Computed values

AlZnSiP3 [Cm, no. 8] by LAK -> atomic volume 20 A^3/atom
WHfO4 [P2_1/c, no. 14] by DFT (r2SCAN) -> computed lowest direct bandgap 0.57 eV
Mg5Se3 [P4/mmm, no. 123] by r2SCAN+rVV10 -> formation energy -0.8 eV per atom
IrS2 [Fd-3m, no. 227] by r2SCAN+rVV10 -> density 7.39 g/cm3, cohesive energy per atom 4.88 eV per atom, DOS(EF) 1.154 per eV per atom [observed: IrS2 (Pnma): cohesive energy 4.77 eV per atom; IrS2 (orthorhombic, Pnma): density 8.43 g/cm³]